rhombohedral MgBiPo (R-3m); r2SCAN+rVV10; calculated electronic band gap: 0.0 eV
monoclinic ordered Mg0.5Cd0.5SiAs2 (Pc); HSE06 with spin-orbit coupling; calculated electronic band gap: 1.9 eV